First-principles data

Calculations on a parallel bilayer of InSe with its upper layer shifted 5/12 of the cell's long diagonal from AbbA AbbA stacking (under a vertical pressure of 1 GPa, sites lettered from the bottom, anions in capitals, AbbA BccB is at 1/3) with r2SCAN+rVV10 (remark: not checked against measurements) yield an energy (enthalpy) relative to AbbA BccB stacking of 16.87 meV per unit cell, an interlayer spacing between the facing atomic planes of 3.013 Å and an electrostatic potential step (vacuum above minus below) of -1.5 mV.